DFT results

| Compound | Symmetry | Case | Theory | Remark | Specific surface energy [J/m2] |
|---|---|---|---|---|---|
| LiTlCl4 | P21/c | (010) surface | r2SCAN+rVV10 | - | 0.23 |
| TaReO6 | R3 | (01-15) surface | r2SCAN+rVV10 | - | 1.06 |
| AlB2-type ThAl2 | - | (10-12) surface | r2SCAN+rVV10 | - | 1.74 |
| marcasite-type RuSb2 | - | (001) surface | DFT-PBE | - | 1.15 |
| hexagonal CrSi2 | - | (0001) surface, non-spin-polarized | DFT (r2SCAN) | - | 2.00 |
| CsSiN2H | Cm | (10-1) surface | r2SCAN+rVV10 | - | 0.25 |
| BaAu5 | P6/mmm | (30-31) surface | DFT (r2SCAN) | - | 0.76 |
| LaScRu4 | P-3m1 | (0001) surface, alternate slab termination | DFT-PBE | - | 1.22 |
| Cs2Ru3Rh3P5 | I-4m2 | (001) surface, alternate slab termination | r2SCAN+rVV10 | - | 0.83 |
| LiAc2Rh3 | R-3m | (0001) surface | DFT (r2SCAN) | perhaps lowered by a distortion | 0.97 |
| ZrCd3 | Pm-3m | (110) surface | DFT-PBE | - | 1.22 |
| BaAlGe | P-6m2 | (10-12) surface | r2SCAN+rVV10 | - | 0.93 |
| TlPb2O2Br3 | C2/m | (001) surface | optB86b-vdW | - | 0.30 |
| PtBe | P4/mmm | (100) surface | DFT-PBE | - | 1.82 |
| Cu2Al3Ge | R3m | (01-18) surface | DFT (r2SCAN) | - | 1.22 |
| BaIr2SiP | I4mm | (001) surface | DFT (r2SCAN) | - | 0.73 |